DFT results

1. K3TaI2Cl6 (C2/m): r²SCAN+rVV10 3p orbital population per K atom (occupied states) 6.0, DOS-weighted average of E − E_VBM over occupied K 3p states -12.86 eV, 5d orbital population per Ta atom (occupied states) 3.2, 5p orbital population per I atom (occupied states) 5.8, DOS-weighted average of E − E_VBM over occupied I 5p states -0.52 eV, 3p orbital population per Cl atom (occupied states) 5.4
2. AgAuBi (F-43m): r2SCAN 4d orbital population per Ag atom (occupied states) 9.9, centre of gravity of the occupied Ag 4d states with respect to the Fermi energy -4.41 eV, 5d orbital population per Au atom (occupied states) 9.7, centre of gravity of the occupied Au 5d states with respect to the Fermi energy -4.88 eV, 6s orbital population per Bi atom (occupied states) 1.9, centre of gravity of the occupied Bi 6s states with respect to the Fermi energy -11.14 eV
3. Sc2Co3Sn (P6_3/mmc): r2SCAN 3d orbital population per Sc atom (occupied states) 1.9, centre of gravity of the occupied Sc 3d states with respect to the Fermi energy -2.07 eV, 3d orbital population per Co atom (occupied states) 7.8, centre of gravity of the occupied Co 3d states with respect to the Fermi energy -2.59 eV, 5s orbital population per Sn atom (occupied states) 1.4, centre of gravity of the occupied Sn 5s states with respect to the Fermi energy -8.56 eV
4. Sr2AgGe3 (Fmmm): r2SCAN 4d orbital population per Ag atom (occupied states) 9.8, centre of gravity of the occupied Ag 4d states with respect to the Fermi energy -5.53 eV, 4s orbital population per Ge atom (occupied states) 1.5, centre of gravity of the occupied Ge 4s states with respect to the Fermi energy -8.90 eV, 4p orbital population per Ge atom (occupied states) 3.4, centre of gravity of the occupied Ge 4p states with respect to the Fermi energy -2.78 eV
5. Cu5Au6Ge (Cmmm): r2SCAN 4p orbital population per Ge atom (occupied states) 3.1, centre of gravity of the occupied Ge 4p states with respect to the Fermi energy -4.40 eV
6. Ce6TiSi2S14 (P3): r2SCAN 5d orbital population per Ce atom (occupied states) 1.7, 4f orbital population per Ce atom (occupied states) 1.2, DOS-weighted average of E − E_VBM over occupied Ce 4f states -0.49 eV, 3d orbital population per Ti atom (occupied states) 2.7, DOS-weighted average of E − E_VBM over occupied Ti 3d states -2.15 eV, 3p orbital population per Si atom (occupied states) 2.1
7. Fr4CuSb2Cl12 (C2/m): r²SCAN+rVV10 3d orbital population per Cu atom (occupied states) 9.5, centre of gravity of the occupied Cu 3d states with respect to the Fermi energy -1.98 eV, 5s orbital population per Sb atom (occupied states) 1.9, centre of gravity of the occupied Sb 5s states with respect to the Fermi energy -8.12 eV, 5p orbital population per Sb atom (occupied states) 2.0, 3p orbital population per Cl atom (occupied states) 5.5
8. C19H14FNO2 (P-1): r²SCAN+rVV10 2p orbital population per C atom (occupied states) 2.8, DOS-weighted average of E − E_VBM over occupied C 2p states -5.07 eV, 1s orbital population per H atom (occupied states) 0.7, DOS-weighted average of E − E_VBM over occupied H 1s states -5.98 eV, 2p orbital population per O atom (occupied states) 4.6, DOS-weighted average of E − E_VBM over occupied O 2p states -3.65 eV
9. Al2(PO4)(OH)3 (C2/m): r2SCAN 2p orbital population per O atom (occupied states) 5.1, DOS-weighted average of E − E_VBM over occupied O 2p states -2.95 eV
10. Ga5Al2 (C2/c): r2SCAN 4s orbital population per Ga atom (occupied states) 1.2, centre of gravity of the occupied Ga 4s states with respect to the Fermi energy -5.78 eV, 4p orbital population per Ga atom (occupied states) 1.9, centre of gravity of the occupied Ga 4p states with respect to the Fermi energy -4.09 eV, 3p orbital population per Al atom (occupied states) 1.9, centre of gravity of the occupied Al 3p states with respect to the Fermi energy -4.47 eV
11. CsLiSnCl4 (P2_1/m): r²SCAN+rVV10 5p orbital population per Cs atom (occupied states) 6.0, DOS-weighted average of E − E_VBM over occupied Cs 5p states -6.59 eV, 5s orbital population per Sn atom (occupied states) 1.9, DOS-weighted average of E − E_VBM over occupied Sn 5s states -4.43 eV, 5p orbital population per Sn atom (occupied states) 1.4, 3p orbital population per Cl atom (occupied states) 5.6
12. CsKGeSeS2 (C2/m): r²SCAN+rVV10 4p orbital population per Ge atom (occupied states) 2.2, 4p orbital population per Se atom (occupied states) 4.8, DOS-weighted average of E − E_VBM over occupied Se 4p states -0.96 eV, 3p orbital population per S atom (occupied states) 4.8, DOS-weighted average of E − E_VBM over occupied S 3p states -1.87 eV